Simulation summary

monoclinic HfO$_2$(001) after amination, with bridge-bonded NH$_2$ at 3.8 nm⁻² and bridge-bonded OH at 3.8 nm⁻², C atom (bonded to 3 H and O) of intact adsorbed MeOH, surface coverage 0.95 nm⁻²; r2SCAN ΔSCF on r2SCAN+rVV10 geometries (remark: its lab check passed, but had no case like this; the surface is metastable, as it has a lower form); C 1s core ionization energy (relative to the vacuum level of the surface with no adsorbate, calibrated using one experimental peak): 291.81 eV
α-cristobalite SiO$_2$(101) slab with single (Q3) silanols at a coverage of 4.9 nm⁻², C atom (in C8H24GeO2SbSi2; bonded to 3 H and Si; one of 6 alike) of the adsorbed product of the step O-Ge(OMe)3* + Sb(SiMe3)3 → O-Ge(OMe)2(Sb(SiMe3)2)* + SiMe3(OMe) (earlier: Ge(OMe)4 binds at O-H and loses OMe as MeOH), surface coverage 0.61 nm⁻²; HSE06 ΔSCF on r2SCAN+rVV10 geometries (remark: its lab check passed, but had no case like this; the product may have lower forms; less sure, as electrons probably drifted into a level that the hole pulls down); C 1s core ionization energy (relative to the vacuum level of the surface with no adsorbate, calibrated using one experimental peak): 289.70 eV
bare alpha-Al$_2$O$_3$ (1-102), C atom (bonded to 3 H and C; one of 2 alike) of intact adsorbed acetylacetone (enol), surface coverage 0.82 nm⁻²; HSE06 ΔSCF on r2SCAN+rVV10 geometries (remark: at best metastable, as a reacted form is lower); C 1s core ionization energy (relative to the vacuum level of the surface with no adsorbate, calibrated using one experimental peak): 291.41 eV
hydroxyl-terminated bixbyite In$_2$O$_3$(111) with 3.4 bridging OH groups per square nanometer, C atom (in C2H6In; bonded to 3 H and In; C-In 2.14 Å) of the adsorbed product of the step O-H* + InMe3 → O-InMe2* + CH4, surface coverage 0.56 nm⁻²; HSE06 ΔSCF on r2SCAN+rVV10 geometries (remark: its lab check passed, but had no case like this; the product may have lower forms); C 1s core ionization energy (relative to the vacuum level of the surface with no adsorbate, calibrated using one experimental peak): 287.93 eV
bare (0001)-oriented cobalt surface, C atom (bonded to H and 2 C) of intact adsorbed PhSH, surface coverage 1.19 nm⁻²; RPBE ΔSCF on r2SCAN+rVV10 geometries (remark: its lab check passed, but had no case like this; at best metastable, as a reacted form is lower); C 1s binding energy (referenced to the Fermi level, calibrated to one measured line): 284.67 eV
hydroxylated (-111) surface of monoclinic ZrO$_2$ with 4.5 bridging OH groups per nm², C atom (bonded to 2 H, N and C; one of 4 alike) of intact adsorbed Zr(NEtMe)4, surface coverage 0.75 nm⁻²; HSE06 ΔSCF on r2SCAN+rVV10 geometries (remark: its lab check passed, but had no case like this; a bond of the surface opens); C 1s core ionization energy (relative to the vacuum level of the surface with no adsorbate, calibrated using one experimental peak): 289.91 eV
Ta$_2$O$_5$ (amorphous, 4.7 surface OH per nm²), C atom (in C6H16HfN2; bonded to 3 H and N; one of 2 alike) of the adsorbed product of the step O-H* + O-Hf(NEtMe)3* → (O)2Hf(NEtMe)2* + HNEtMe (earlier: Hf(NEtMe)4 binds at O-H and loses NEtMe as HNEtMe), surface coverage 0.79 nm⁻²; HSE06 ΔSCF on r2SCAN+rVV10 geometries (remark: its lab check passed, but had no case like this; one small patch, and a learned potential made the glass; the surface is metastable, as it has a lower form; the product may have lower forms); C 1s core ionization energy (relative to the vacuum level of the surface with no adsorbate, calibrated using one experimental peak): 290.39 eV
clean p(2×2)-reconstructed Si$_{0.5}$Ge$_{0.5}$(100) surface with asymmetric dimers, C atom (in C2H5; bonded to 2 H and C, and to Si of the surface) of reacted ZnEt2 (split into C2H5Zn (on Ge) and C2H5 (on Si)), surface coverage 0.82 nm⁻²; HSE06 ΔSCF on r2SCAN+rVV10 geometries (remark: its lab check passed, but had no case like this; one random arrangement of the alloy; other products may be lower); C 1s core ionization energy (relative to the vacuum level of the surface with no adsorbate, calibrated using one experimental peak): 288.85 eV
bare (111)-oriented iridium surface, C atom (bonded to 3 H and C; one of 4 alike) of intact adsorbed Zr(NEtMe)4, surface coverage 0.63 nm⁻²; RPBE ΔSCF on r2SCAN+rVV10 geometries (remark: its lab check passed, but had no case like this; a charge-transfer final state, so the main line may lie higher); C 1s binding energy (referenced to the Fermi level, calibrated to one measured line): 284.65 eV
bare (100)-oriented copper surface, C atom (bonded to 3 H and N; one of 4 alike) of intact adsorbed SiMe2(NMe2)2, surface coverage 0.99 nm⁻²; r2SCAN ΔSCF on r2SCAN+rVV10 geometries (remark: its lab check passed, but had no case like this; the hole is probably overscreened in this small cell); C 1s binding energy (referenced to the Fermi level, calibrated to one measured line): 286.05 eV
clean anatase-TiO$_2$(101) slab, C atom (bonded to H and 2 C) of intact adsorbed pyrrole, surface coverage 0.86 nm⁻²; HSE06 ΔSCF on r2SCAN+rVV10 geometries; C 1s core ionization energy (relative to the vacuum level of the surface with no adsorbate, calibrated using one experimental peak): 289.55 eV
pristine GaAs(110), C atom (in C4H10Ga; bonded to 3 H and C; one of 2 alike) of reacted GaEt3 (split into C4H10Ga (on As) and C2H5 (on Ga)), surface coverage 0.74 nm⁻²; HSE06 ΔSCF on r2SCAN+rVV10 geometries (remark: its lab check passed, but had no case like this; other products may be lower); C 1s core ionization energy (relative to the vacuum level of the surface with no adsorbate, calibrated using one experimental peak): 289.46 eV